Simulation summary

Calculations on substitutional fluorine on the carbon site next to a silicon vacancy in 4H-carborundum (4H polytype, charge +2, spin 3/2, on the hexagonal site of Si and the quasi-cubic site of C, about Cs symmetry, nucleus: F with 2 Si at 1.89 to 1.90 Å, part of the defect, 3.29 Å from the atom with the most spin) with PBEsol on HSE06 geometries (remark: a state with opposed spins is lower; not HSE06's ground state) yield an integrated spin magnetization in the atom's Voronoi volume of 0.024 electrons. Calculations on wurtzite AlN with Mg on 8.33% of the cation sites and Zr on 8.33% of the cation sites (stress-free, one quasi-random Al40Mg4Zr4N48 cell) with LDA yield a clamped static relative permittivity perpendicular to the c axis of 8.95 and a static dielectric constant along c at fixed strain of 11.68. With DD-r²SCAN, we obtain for substitutional silicon on the phosphorus site in indium(III) phosphide (net spin 1 μB at charge 0 and 0 μB at charge -1) (remark: from an extrapolated curve; such values missed their lab check) an E_rel (q = 0, from the q = -1 geometry) of 0.09 eV and a Huang–Rhys factor for lattice relaxation after the charge-state change -1 → 0, evaluated in charge state 0 of 5.9. With ωB97M-V//ωB97X-D3(BJ), we obtain for the gas-phase ion-pair formation e⁻ + AlMe2(OSiH3) → AlMe(OSiH3)⁺ + CH3⁻ + e⁻ (remark: not checked against measurements) a thermochemical threshold at 0 K of 9.99 eV. Calculations on aluminum vacancy hopping in nickel monoaluminide (No. 221) (self-diffusion, rich limits set by the pure elements or spontaneous vacancies, ignoring other compounds) with optB86b-vdW on r²SCAN geometries (remark: the same calculation in r2SCAN missed its lab check; an upper bound; diffusion in real samples may be far faster) yield an activation energy of diffusion with equilibrium vacancies, Ni-rich of 2.58 eV and an activation energy of diffusion with equilibrium vacancies, Al-rich of 3.65 eV. Calculations on the reaction Ru(tmm)(CO)3 → Ru(tmm)(CO)2* + CO* (Ru(tmm)(CO)3 = tricarbonyl(trimethylenemethane)ruthenium) at a full inhibitor layer of 1-hexyne (bound by BuCCH → C6H9* + ½ H2; 5.6 per nm²), less one molecule per cell, on bare TiN(100) (1.78 nm² cell, gas at 10 Pa) with transition-state theory on r²SCAN+rVV10 (remark: not checked against measurements; a higher saddle may lie on the way; no saddle was found; the product can fall back, so it assumes a further step that takes 1 s; the products lie above the transition state; with estimated vibrations) yield a log10 of the net rate per site in s⁻¹ at 150 °C, ignoring competing reactions of -11.8, a log10 of the net rate per site in s⁻¹ at 250 °C, ignoring competing reactions of -12.1 and a log10 of the net rate per site in s⁻¹ at 350 °C, ignoring competing reactions of -12.3. Calculations on an F atom (bonded to C, and to Al of the surface) of intact adsorbed octafluorocyclobutane on bare α-Al2O3(0001) (coverage 0.73 per nm²) with HSE06 ΔSCF on r²SCAN+rVV10 geometries (remark: not checked against measurements; less sure, as electrons probably drifted into a level that the hole pulls down) yield a F 1s core-level shift (CLS) from the line of F bound to C in gas-phase C4F8 of 0.21 eV. With LAK with a full core hole on r²SCAN geometries, we obtain for an O atom (neighbours Ga at 1.87 Å (which has 4 O), Ga at 1.88 Å (4 O), Zn at 2.10 Å (5 O)) in amorphous 2:2:1 indium-gallium-zinc oxide (defect-free, quenched sample 2, 1 eV broadening, energy scale calibrated to ZnO's measured peak) (remark: such values missed their lab check; a learned potential made the glass) an O K-edge absorption onset at a cross section of 0.25 Mb of 532.21 eV, an O K-edge absorption centroid position in the 528–548 eV window of 538.55 eV, an O K-edge XANES peak energy (peak 1 of 2) of 534.4 eV and an energy of the 2nd of 2 peaks in the O K-edge XANES of 538.4 eV. With r²SCAN-D4/SMD//B3LYP-D4, we obtain for the aqueous cleavage of the Si-F bond of Si(OH)2F-F by acid hydrolysis with H3O⁺ (3 further explicit waters, etchant at 1 mol/L, associative path) (remark: this method missed its lab check; probably too high, as the hydronium must stay beside the bond) a Gibbs energy change ΔG for forming the prereaction complex from the separated reactants at 25 °C of 26.2 kJ/mol, an activation free energy from the separated reactants to the first transition state (Si–O bond formation) at 25 °C of 57.3 kJ/mol, a Gibbs energy change from the separated reactants to the first intermediate (adduct) at 25 °C of 45.6 kJ/mol, a ΔG‡ of TS2 (2 H transfers) measured from the separated reactants at 25 °C of 80.3 kJ/mol, a Gibbs free energy of the second intermediate (adduct) relative to the separated reactants at 25 °C of 49.9 kJ/mol and a free energy of the third transition state (Si-F bond breaking with hydrogen transfer) with respect to the isolated reactants at 25 °C of 78.4 kJ/mol. Calculations on substitutional fluorine on the oxygen site next to an oxygen vacancy in hafnium orthosilicate (No. 141) (in the lowest form on its migration path) with HSE06 (remark: a rival form or path lies close; not checked against measurements) yield a lowest principal value of the elastic dipole tensor for q = +1, EF = E_VBM (positive = expansive) of -8.5 eV, an intermediate principal component of the defect elastic dipole in charge state +1, Fermi energy at the valence-band maximum, positive for a defect that expands the host of -3.6 eV and a P1 in the +1 charge state for EF = Ev (elastic dipole principal values ordered P1 ≥ P2 ≥ P3, positive for dilatation of the crystal) of -0.2 eV. Calculations on the reaction Si-H* + HfCp(OMe)3 → Si-Hf(C5H5)(OMe)2* + MeOH (HfCp(OMe)3 = (cyclopentadienyl)trimethoxohafnium) on Si(100)-2×1:H, with a single H on every dimer atom (1.18 nm² cell) with optB88-vdW//r²SCAN+rVV10 (remark: not checked against measurements) yield a reaction energy from the separated reactants to the adsorbed products of 0.10 eV, a reaction energy from the separated reactants to the separated products of 0.45 eV and a desorption energy E_des of the gas-phase product of 0.35 eV. With rev-vdW-DF2, we obtain for CNH2* → CNH* + H* on Si-terminated TiSi(210) (b < c < a) (remark: not checked against measurements) a reaction energy with each species adsorbed separately of 0.25 eV.